{"compound": "Cd₂Hg₂STe₃", "space_group": "#6", "method": "PW91", "lowest optical-branch frequency at the BZ center (negative for an imaginary mode) [1/cm]": 19.67}
{"compound": "NaCoW₂O₈", "space_group": "#13", "method": "DFT-r2SCAN", "maximum local spin moment [Bohr magnetons]": 3.040}
{"compound": "Sn3Si4Ge7", "space_group": "R3m", "system": "+0.8% biaxial strain in the (0001) plane", "method": "PET-MAD-S 1.6 (machine-learned potential)", "E_strained − E_unstrained [meV/atom]": 1.295, "average in-plane stress (tensile positive) [GPa]": 1.065}
{"compound": "In₆Te₂Se₃S", "space_group": "#8", "method": "r2SCAN+D3(BJ)", "average electron effective mass [m_0]": 0.14}
{"compound": "ZnPbO₂", "space_group": "#99", "system": "under uniaxial strain of -2% in the [100] direction", "method": "DFT (LDA)", "remark": "doubtful", "reciprocal of the direction-averaged inverse hole effective mass [m_0]": 0.683}
{"compound": "CuAuBrI", "space_group": "Pmm2", "system": "at 1.5 GPa", "method": "DFT-PBEsol", "average volume per atom [Å^3/atom]": 26.3}
{"compound": "TiSiO4", "space_group": "F-43m", "method": "DFT-PBE", "remark": "doubtful", "formation energy from the elements [eV per atom]": -2.90}
{"compound": "TaW₃N₄", "space_group": "#38", "method": "PET-OMAD-S (machine-learned potential)", "lowest optical-branch frequency at the BZ center (negative for an imaginary mode) [1/cm]": 118.0}